Simulation summary

formula; space group; method; E(VB) − E(VB−1) [eV]
C12H15N5O5; P-1; r2SCAN+rVV10; 0.04
ZnSr2Sb2; Ibam; r2SCAN+rVV10; 0.00